Calculated properties

formula, method, remark, decadic logarithm of the forward rate coefficient in s⁻¹ at 200 °C, decadic logarithm of the forward rate coefficient in s⁻¹ at 300 °C, decadic logarithm of the forward rate coefficient in s⁻¹ at 400 °C, "300 °C reverse rate constant per site at unit coverages, log10(k/s⁻¹)", log10 of the reactive sticking coefficient at 300 °C
the reaction SiH2I2* → SiHI2* + H* on Mo(111), harmonic transition-state theory on RPBE//rev-vdW-DF2, "the path may rise further; it probably has a faster way to split; only an estimate, as no saddle converged", 11.0, 11.3, 11.5, -7.9, -3.3
"H-transfer step from adsorbed CFCOH to the Ru(0001) surface, CFCOH* → CFCO* + H*", harmonic transition-state theory on r2SCAN+rVV10//rev-vdW-DF2, the same calculation in rev-vdW-DF2 missed its lab check on barriers, 3.4, 5.1, 6.3, 0.7, 0.0